Calculations on the (110) face of vanadium niobium oxide (VNbO4) in C2/m, No. 12 (thickness t = 11.0 Å) with HSE06 yield a maximum atom-resolved spin moment of 1.620 μB.
With PBEsol, we obtain for bismuth-site platinum (PtBi) in kusachiite (bismuth cuprate) (substituted fraction x = 1/8) (remark: not the ground state) a maximum atom-resolved spin moment of 0.474 μB.
With r2SCAN, we obtain for defect antifluorite CoLi6O4 a maximum atom-resolved spin moment of 2.471 μB.
Calculations on a neutral Np vacancy in NpS in Fm-3m (32-atom cell) with HSE06 yield a maximum atom-resolved spin moment of 3.542 μB.
With WC, we obtain for a neutral copper-on-selenium antisite defect (CuSe) in Cu2Sr2SSeF2 in P4mm, No. 99 (32-atom simulation cell) a maximum atom-resolved spin moment of 0.215 μB.
With PBEsol, we obtain for Fe2PbP4O14 in P-1, No. 2 (remark: not the ground state) a maximum atom-resolved spin moment of 3.958 μB.
Calculations on barium manganese trioxide (BaMnO3) in R3m, No. 160 with r2SCAN yield a maximum atom-resolved spin moment of 2.566 μB. Measurements on BaMnO3 (hexagonal, P63/mmc) find an ordered moment of 3 μB (for Mn, 1.8 K).
With N12-SX, we obtain for a (111) thin film of cesium manganese bromide (Cs2MnBr6) (slab thickness of about 12 Å, indexed in the ordered cell, Cs atoms nearest the surface replaced with Tl) a maximum atom-resolved spin moment of 2.880 μB.